Formula; Symmetry; System; Functional; Remark; Result
GaAl2N2P (11-20); No. 156; film 10.0 angstroms in thickness; DFT-HSE06; -; E_vac − E_CBM 3.81 eV
ZrTiTe4; No. 10; Mg(Ti), 1 in every 4 substituted; r2SCAN+rVV10; -; "cell parameter a 6.603 Å; unit-cell parameter b 3.938 Å; lattice parameter c 6.792 Å; average nearest-neighbor distance at the 6-coordinate dopant site 2.929 Å; relative change in volume per atom 1.140 %"
SrNiO3; P63mc; -; r2SCAN+rVV10; -; calculated Eg 1.69 eV
Zr3Au2In (1 0 1); No. 123; film 12.0 angstroms in thickness; HSEsol; doubtful: it includes the strain energy of another functional's geometry; specific surface energy 1.83 J m⁻²
Ca2Mn2O2SSe; No. 1; Cu(Mn) (9-fold site), 1 in every 8 substituted; DFT-PBEsol; doubtful: it relaxed to a cell whose proportions differ from the given one's by over 8%; "calculated largest eigenvalue gap in the neighborhood of the Fermi level 0.774 eV; calculated energy gap between occupied and unoccupied states 0.134 eV"
ScPtGa; No. 62; Zr(Sc), 1 in every 8 substituted; OFR2; doubtful: it includes the strain energy of another functional's geometry; substitutional energy 0.40 eV
wurtzite boron monophosphide (10-10); No. 186; film 8.3 angstroms in thickness; r2SCAN+D4; -; E_vac − E_CBM 4.39 eV
Sc6Ag5Cu; No. 71; V(Sc)^{0} (next to 7 Ag, 1 Cu and 6 Sc), 24-atom supercell; DFT-r2SCAN; -; mean density of states in a window of roughly ±0.4 eV centred on EF 0.821 states/eV per atom
Hf2NbTe2; No. 139; freestanding sheet, 1L; r2SCAN+D3(BJ); doubtful; mean density of states in a window of roughly ±0.2 eV centred on EF 0.531 states/eV per atom
Cd2HgS2Te; I-4m2; P substituting for Te, 1 in 5; DD-r2SCANH; doubtful; total magnetization of the cell 1 μB
Heusler Co2MnGa; -; Pd(Mn), 1 in every 8 substituted; DFT-r2SCAN; doubtful; total magnetization of the cell 34.69 μB
Ag2CuPTe4; No. 82; V(Ag)^{0} (site 2 of 2), relative to the pure elements, supercell of 32 atoms; DFT-r2SCAN; -; defect formation enthalpy ΔHf 0.43 eV
V3Mo5N8; No. 10; Vac(Mo)^{0} (site 1 of 4), relative to the pure elements, supercell of 32 atoms; DFT-r2SCAN; -; defect formation enthalpy ΔHf 2.75 eV
RhPdNiAl; F-43m; -; PBEsol+SOC; -; "mean density of states in a window of roughly ±0.2 eV centred on EF 1.207 states/eV per atom; maximum atom-resolved spin moment 0.514 μB; max. abs. orbital moment on a single atom 0.076 μB"
NbPdSi (10-10); No. 189; film 3.7 angstroms in thickness; r2SCAN+rVV10; -; specific surface energy 2.40 J m⁻²
NaN3; R-3m; neutral O interstitial, 32-atom cell; DFT-PBEsol; -; calculated energy gap between occupied and unoccupied states 0.811 eV
hafnium triselenide (HfSe3); No. 11; Ag(Se) (site 2 of 3), 1 in every 24 substituted; DFT-r2SCAN; doubtful: it includes the strain energy of another functional's geometry; substitutional energy 0.52 eV
BaIr2GaSn; No. 129; -; DFT-PBEsol; -; calculated Eg 0.00 eV
SnCd2HgS4; I-4; -; DFT-HSE06; -; heat of formation -0.42 eV atom⁻¹
ScZnIn2; No. 63; -; DFT-HSE06; -; mean density of states in a window of roughly ±0.4 eV centred on EF 0.332 states/eV per atom
Ti2V3Si4; P21/c; (010) surface, 12.8 Å film; DFT-HSE06; -; electron work function 3.74 eV
Y8CN3; No. 166; Hf(Y) (next to 3 N), 1 in every 32 substituted; DFT-HSE06; -; mean density of states in a window of roughly ±0.4 eV centred on EF 0.512 states/eV per atom
In3AsS3; Cm; -; DFT-HSE06; -; atomic volume 28.4 Å3/atom
Cs2PtP2; Cmcm; neutral He interstitial, 30-atom cell; DD-RSH-CAM; -; "calculated largest eigenvalue gap in the neighborhood of the Fermi level 2.165 eV; calculated energy gap between occupied and unoccupied states 2.165 eV"
MgCd2SSe2 (1 0 0); No. 36; film 12.6 angstroms in thickness; DFT-HSE06; -; "mean NN distance 2.536 Å; film thickness (nucleus to nucleus) 10.82 Å; separation of the closest pair of atoms 2.468 Å"
Zr5ZnPb3; P63/mcm; -; LAK; doubtful: it includes the strain energy of another functional's geometry; heat of formation -0.27 eV atom⁻¹
GaAl5As6; P-4m2; -; DSH; -; "calculated largest eigenvalue gap in the neighborhood of the Fermi level 2.184 eV; calculated energy gap between occupied and unoccupied states 2.184 eV"
InGa2AlAs4; No. 12; V(In)^{0}, 32-atom supercell; DFT (LDA); -; mean density of states in a window of roughly ±0.4 eV centred on EF 0.433 states/eV per atom
Sn2HgBi2; No. 2; -; optB86b-vdW; -; mean density of states in a window of roughly ±0.2 eV centred on EF 0.479 states/eV per atom
stannite Cu2HgSiTe4; No. 121; Bi(Hg), 1 in every 5 substituted; rev-vdW-DF2; doubtful: it includes the strain energy of another functional's geometry; substitutional energy 0.90 eV
VS2N3Br2; No. 2; Vac(S)^{0} (site 1 of 2), 32-atom supercell; r2SCAN+D3(BJ); -; total magnetization of the cell 2 μB
TiMo3S5Se3; No. 8; As(Se) (site 2 of 3), 1 in every 6 substituted; r2SCAN+rVV10; -; substitutional energy 1.59 eV